First-principles data

Calculations on LaMoN3 (R3c) with r²SCAN yield a density of 7.00 g/cm³, an energy above competing phases of -7 meV/atom and a cohesive energy of 5.88 eV/atom.
With r²SCAN, we obtain for the (10-2) surface plane of PtMoO5 (P21/c) a surface energy of 0.84 J/m².
With the RPA on formation and cohesion (on r²SCAN's orbitals), we obtain for CaIn2 (Imma) (remark: from fcc In) a formation energy by the RPA of -0.39 eV per atom.
Calculations on Cu2Hg2SnSe5 (C2) with r²SCAN+rVV10 yield a formation energy of -0.30 eV per atom.
Calculations on Ti2Ta4Cr11Si (P-3m1) with r²SCAN yield a density of 9.71 g/cm³, an energy above competing phases of 71 meV/atom, a cohesive energy of 4.73 eV/atom and a states at Fermi level of 0.45 per eV per atom.
Calculations on MnFeCo (P-3m1) with r²SCAN yield a formation energy of -0.03 eV per atom.
Calculations on Mn2SiTe4 (Pnma) with HSE06 yield a theoretical least direct gap of 0.72 eV.
Calculations on CN2S2Cl2 (P21/m) with r²SCAN+rVV10 yield a formation energy of 0.06 eV per atom.